a Ti₁₀Ge₃As₃(101̄2) slab [P6̄2m] was studied in r2SCAN meta-GGA, where its E_surf equals 1.65 J/m². Within r2SCAN+D4, an IO₃(100) slab [P1̄] is found to have an E_surf of 0.18 J/m². a LaAu₂Al₃(101̄0) slab [P6/mmm] was studied in r2SCAN meta-GGA, where its E_surf equals 1.14 J/m². a NbIBr₂Cl(100) slab [C2/m] was studied in r2SCAN+rVV10, where its E_surf equals 0.14 J/m². a Ba₄In₆O₁₃(001) slab [Iba2] was studied in r2SCAN meta-GGA (remark: perhaps lowered by a distortion), where its E_surf equals 1.06 J/m². Within r2SCAN meta-GGA, the (10-13) surface of Ta2Fe3Ge [P63/mmc] is found to have an E_surf of 2.69 J/m². Within r2SCAN meta-GGA, a MgHgZn₂O₄(111) slab [I4̄2m] (remark: may be polar) is found to have an E_surf of 1.20 J/m². Within r2SCAN meta-GGA, the (1-12) surface of BaSrCeZrO6 [P-1] is found to have an E_surf of 0.98 J/m². Within r2SCAN meta-GGA, a Rh₄Pd₅(301) slab [I4/mmm] is found to have an E_surf of 1.79 J/m². a LaSiTe₃(110) slab [P2₁/c] was studied in r2SCAN meta-GGA, where its E_surf equals 0.39 J/m². Within r2SCAN+rVV10, an AgMg₂InSe₄(120) slab [Pmn2₁] is found to have an E_surf of 0.52 J/m². Within r2SCAN meta-GGA, a K₂Mg₂Si₂O₇(101̄0) slab [P3̄1m] is found to have an E_surf of 0.83 J/m².